{"formula": "amorphous InGaZnO4 cooled from the melt at 270 K/ps", "case": "Zn atom (bonded to 5 O; 2.53 Å from the defect) at an O vacancy holding two H (charge +2; as one H on metal and a hydroxyl; the missing O was bonded to 2 In and 1 Ga; nearest metals Ga at 1.8 Å, In at 2.4 Å, Zn at 2.9 Å, In at 3.0 Å and In at 3.7 Å)", "xc": "r2SCAN", "remark": "such values missed their lab check; a learned potential made the glass", "⁶⁷Zn quadrupolar coupling constant C_Q [MHz]": 12.5, "asymmetry parameter of the nuclear quadrupole interaction": 0.37}
{"formula": "amorphous In-Ga-Zn-O (In:Ga:Zn = 5:1:6)", "case": "Zn atom (bonded to 4 O at 1.92 to 2.00 Å), quenched structure 3, no defects", "xc": "r²SCAN with semicore states", "remark": "such values missed their lab check; a learned potential made the glass", "⁶⁷Zn quadrupolar coupling constant C_Q [MHz]": 11.0}
{"formula": "a-Ga-Zn-O (cation ratio Ga:Zn = 1:1)", "case": "Zn atom (bonded to 4 O; 3.11 Å from the defect) at interstitial H (charge -1; as H on metal; nearest metals Zn at 1.7 Å, Zn at 1.8 Å, Ga at 2.5 Å, Zn at 3.1 Å and Ga at 3.3 Å)", "xc": "r2SCAN", "remark": "such values missed their lab check; a learned potential made the glass; usually not the lowest form at this charge", "⁶⁷Zn quadrupolar coupling constant C_Q [MHz]": 13.0, "asymmetry parameter of the nuclear quadrupole interaction": 0.52}
{"formula": "a-In-Zn-O (cation ratio In:Zn = 1:3)", "case": "Zn atom (bonded to 4 O at 1.95 to 2.05 Å), quenched structure 2, no defects", "xc": "LAK on r²SCAN geometries", "remark": "such values missed their lab check; a learned potential made the glass", "⁶⁷Zn quadrupolar coupling constant C_Q [MHz]": 19.7}
{"formula": "amorphous In-Ga-Zn-O (In:Ga:Zn = 1:1:4)", "case": "Zn atom (neighbours O at 1.90, 1.92, 1.99 and 2.13 Å; nearest metal Zn at 2.83 Å; 2.36 Å from the defect) at interstitial H (charge +1; as a hydroxyl; nearest metals Zn at 2.3 Å, Zn at 2.4 Å, Zn at 2.4 Å, Zn at 2.6 Å and Zn at 2.7 Å)", "xc": "HSE06 on r²SCAN geometries", "remark": "such values missed their lab check; a learned potential made the glass; includes a lasting rearrangement of the glass; the sign means little, as η is near 1", "⁶⁷Zn quadrupolar coupling constant C_Q [MHz]": 27.6, "asymmetry parameter of the nuclear quadrupole interaction": 0.97}
{"formula": "amorphous In-Ga-Zn-O (In:Ga:Zn = 4:2:3)", "case": "Zn atom (bonded to 4 O; 3.92 Å from the defect) at interstitial H (charge -1; as a hydroxyl; nearest metals Zn at 2.4 Å, Zn at 2.4 Å, Ga at 2.5 Å, Zn at 2.6 Å and Ga at 2.8 Å)", "xc": "r2SCAN", "remark": "such values missed their lab check; a learned potential made the glass; it may ionize in a larger cell; metals trap two of the electrons, and in HSE06 such forms are almost never as stable as charge +1", "⁶⁷Zn quadrupolar coupling constant C_Q [MHz]": 19.8, "asymmetry parameter of the nuclear quadrupole interaction": 0.50}
{"formula": "amorphous In-Ga-Zn-O (In:Ga:Zn = 1:1:2)", "case": "Zn atom (bonded to 5 O; 3.16 Å from the defect) at interstitial H (charge -1; as H on metal; nearest metals In at 1.8 Å, In at 1.9 Å, Zn at 2.2 Å, Zn at 2.9 Å and Zn at 3.2 Å)", "xc": "HSE06 on r²SCAN geometries", "remark": "such values missed their lab check; a learned potential made the glass; usually not the lowest form at this charge; includes a lasting rearrangement of the glass", "⁶⁷Zn quadrupolar coupling constant C_Q [MHz]": -6.5}
{"formula": "amorphous In-Ga-Zn-O (In:Ga:Zn = 1:3:6)", "case": "Zn atom (bonded to 4 O at 1.98 to 2.09 Å), quenched structure 2, no defects", "xc": "LAK on r²SCAN geometries", "remark": "such values missed their lab check; a learned potential made the glass", "⁶⁷Zn quadrupolar coupling constant C_Q [MHz]": 28.5}
{"formula": "a-Ga-Zn-O (cation ratio Ga:Zn = 1:5)", "case": "Zn atom (bonded to 4 O; to 3 O without the defect; 2.71 Å from the defect) at an O vacancy holding one H (charge -1; as H on metal; the missing O was bonded to 1 Ga and 2 Zn; nearest metals Zn at 1.8 Å, Zn at 2.1 Å, Zn at 2.7 Å, Zn at 2.7 Å and Ga at 2.9 Å)", "xc": "LAK on r²SCAN geometries", "remark": "such values missed their lab check; a learned potential made the glass; metals trap two of the electrons, and in HSE06 such forms are almost never as stable as charge +1", "⁶⁷Zn quadrupolar coupling constant C_Q [MHz]": 30.1}
{"formula": "amorphous In-Ga-Zn-O (In:Ga:Zn = 2:1:3)", "case": "Zn atom (bonded to 5 O; to 4 O without the defect; 3.82 Å from the defect) at an O vacancy (charge 0; the missing O was bonded to 1 In, 1 Ga and 2 Zn; nearest metals Zn at 1.7 Å, In at 1.7 Å, Ga at 2.0 Å, Zn at 2.4 Å and Zn at 3.5 Å)", "xc": "r2SCAN", "remark": "such values missed their lab check; a learned potential made the glass; it may ionize in a larger cell; includes a lasting rearrangement of the glass", "⁶⁷Zn quadrupolar coupling constant C_Q [MHz]": -21.9, "asymmetry parameter of the nuclear quadrupole interaction": 0.88}
{"formula": "amorphous In-Ga-Zn-O (In:Ga:Zn = 2:1:1)", "case": "Zn atom (bonded to 4 O; to 5 O without the defect; 2.11 Å from the defect) at interstitial H (charge -1; as a hydroxyl; nearest metals Zn at 2.1 Å, Zn at 2.3 Å, Ga at 2.3 Å, In at 2.7 Å and In at 3.0 Å)", "xc": "r2SCAN", "remark": "such values missed their lab check; a learned potential made the glass; it may ionize in a larger cell; metals trap two of the electrons, and in HSE06 such forms are almost never as stable as charge +1", "⁶⁷Zn quadrupolar coupling constant C_Q [MHz]": 21.9, "asymmetry parameter of the nuclear quadrupole interaction": 0.79}
{"formula": "a-Ga-Zn-O (cation ratio Ga:Zn = 1:2)", "case": "Zn atom (bonded to 4 O at 1.93 to 2.19 Å), quenched structure 2, no defects", "xc": "LAK on r²SCAN geometries", "remark": "such values missed their lab check; a learned potential made the glass", "⁶⁷Zn quadrupolar coupling constant C_Q [MHz]": 20.8}
{"formula": "a-In-Zn-O (cation ratio In:Zn = 1:1)", "case": "Zn atom (bonded to 4 O; 3.16 Å from the defect) at interstitial H (charge -1; as a hydroxyl; nearest metals Zn at 2.5 Å, Zn at 2.6 Å, Zn at 2.7 Å, In at 2.8 Å and Zn at 3.0 Å)", "xc": "r2SCAN", "remark": "such values missed their lab check; a learned potential made the glass; it may ionize in a larger cell; metals trap two of the electrons, and in HSE06 such forms are almost never as stable as charge +1; includes a lasting rearrangement of the glass", "⁶⁷Zn quadrupolar coupling constant C_Q [MHz]": 22.5, "asymmetry parameter of the nuclear quadrupole interaction": 0.48}